When KAlSi2P4 [I-4m2] is calculated with DFT (r2SCAN), the average volume per atom is 21 Å³ per atom.

When Sc7Hg2B12 [P-3m1] is calculated with DFT-PBEsol, the bulk modulus is 156 GPa.